Calculations on a (0 1 0)-oriented surface of Bi₂ZnF₈ (space group No. 12) (3.7 Å thick) with PBEsol yield a valence band maximum below the vacuum level of 7.5 eV.
Calculations on a (1 0 0)-oriented surface of CoIr₈ (space group No. 139) (12.1 Å thick) with MACE-MPA-0 (machine-learned potential) yield an E_surf of 2.9 J/m^2.
Calculations on indium at the tin position (In_Sn) (site 1 of 3) in Sn₃Bi₂As₆ (space group No. 8) (substitution level 1/9) with r2SCAN yield an electronic density of states near the Fermi level (within about 0.4 eV) of 0.230 states/eV per atom.
With r2SCAN, we obtain for a (0 0 1)-oriented surface of Cr₂Ti₂C₃ (space group No. 12) (4.8 Å thick) an avg. NN distance rNN of 1.950 Å and a slab thickness between the outermost nuclei of 3.036 Å.